AgInVF6 (F-43m) was studied in LDA, where its net spin moment equals 0.11 μB per atom.
Within r²SCAN, Ba2NiAs2 (I4/mmm) is found to have a net spin moment of 0.39 μB per atom.
GaMn2Ta (P4/mmm, No. 123) was studied in r²SCAN (remark: doubtful: the run may have ended in a false, metastable or unconverged electronic or spin state), where its net spin moment equals 0.82 μB per atom.
Within LDA+U, α-manganous sulfate (+3% shear strain between [010] and [100]) is found to have a net spin moment of 0.83 μB per atom.
Within r2SCAN+D3(BJ), C26H12Br4FeO2S12 (C2/c, No. 15) (-1% biaxial strain in the (001) plane) is found to have a net spin moment of 0.09 μB per atom.
Sr3Fe2PbO9 (P-3m1) was studied in r2SCAN-L, where its net spin moment equals 0.53 μB per atom.
CrCuTe2 (Cm, No. 8) was studied in HSE (remark: not the ground state), where its net spin moment equals 0.00 μB per atom.
CrMoSb4 (Cm, No. 8) (+1.2% biaxial strain in the (001) plane) was studied in HISS, where its net spin moment equals 0.00 μB per atom.
Ba2CuO6U (I4/m, No. 87) was studied in PBEsol+SOC, where its net spin moment equals 0.10 μB per atom.
Within GGA-PBEsol, MoWAl2Co4 (Amm2) (on the lattice of MoWIr2Co4) is found to have a net spin moment of 0.10 μB per atom.
Within PBEsol+SOC, Ca2MnSbO6 (C2/m) (remark: not the ground state) is found to have a net spin moment of 0.40 μB per atom.
Co2Mn3Ni2Pt (Fmm2, No. 42) (+2.4% biaxial strain in the (001) plane) was studied in GGA-PBEsol (remark: doubtful), where its net spin moment equals 0.00 μB per atom.
Within LDA, FeMnPdPt (I-4m2, No. 119) (remark: not the ground state) is found to have a net spin moment of 1.78 μB per atom.
Within TM, MnCr2SnSe6 (R3) is found to have a net spin moment of 1.09 μB per atom.
V3Fe4Ga (Pmmm) was studied in rVV10, where its net spin moment equals 0.17 μB per atom.
vanadium(IV) telluride (VTe2) (P63mc, No. 186) (+2.25% biaxial strain in the (0001) plane) was studied in r2SCAN+rVV10, where its net spin moment equals 0.44 μB per atom.